Computed values

[r2SCAN] Fe2Ni7 (P-62m): mean imaginary dielectric constant ε₂ due to interband transitions at wavelengths of 800 to 2500 nm = 41
[r2SCAN] TaPt3 (Pmmn): mean imaginary dielectric constant ε₂ due to interband transitions at wavelengths of 800 to 2500 nm = 27
[r2SCAN] La2MgZn4Si3 (P-4m2): mean imaginary dielectric constant ε₂ due to interband transitions at wavelengths of 800 to 2500 nm = 36
[r2SCAN] Sc2PtSi2 (P4/mbm): mean imaginary dielectric constant ε₂ due to interband transitions at wavelengths of 800 to 2500 nm = 18
[r2SCAN] VB3 (Amm2): mean imaginary dielectric constant ε₂ due to interband transitions at wavelengths of 800 to 2500 nm = 47
[r2SCAN] YbZr2H7 (I4mm): mean imaginary dielectric constant ε₂ due to interband transitions at wavelengths of 800 to 2500 nm = 27
[r2SCAN] La2Ga2Si (C2/m): mean imaginary dielectric constant ε₂ due to interband transitions at wavelengths of 800 to 2500 nm = 27
[r2SCAN] Y3Ga4Al4 (Immm): mean imaginary dielectric constant ε₂ due to interband transitions at wavelengths of 800 to 2500 nm = 46
[r2SCAN] BaIrZnIn2 (P4/mmm): mean imaginary dielectric constant ε₂ due to interband transitions at wavelengths of 800 to 2500 nm = 7.2
[r2SCAN] Sc8P3Se4 (C2/m): mean imaginary dielectric constant ε₂ due to interband transitions at wavelengths of 800 to 2500 nm = 23
[r2SCAN] SrZr2Pt2 (I4/mmm): mean imaginary dielectric constant ε₂ due to interband transitions at wavelengths of 800 to 2500 nm = 28
[r2SCAN] LaSeS (I4/mmm): mean imaginary dielectric constant ε₂ due to interband transitions at wavelengths of 800 to 2500 nm = 2.8
[r2SCAN] TaIrZn (Cmcm): mean imaginary dielectric constant ε₂ due to interband transitions at wavelengths of 800 to 2500 nm = 23
[r2SCAN] TaNiIrPt (I-4m2): mean imaginary dielectric constant ε₂ due to interband transitions at wavelengths of 800 to 2500 nm = 33
[r2SCAN] Sr2MgAg3Sn4 (P-4m2): mean imaginary dielectric constant ε₂ due to interband transitions at wavelengths of 800 to 2500 nm = 24
[r2SCAN] LiMnH3 (Pmmn): mean imaginary dielectric constant ε₂ due to interband transitions at wavelengths of 800 to 2500 nm = 11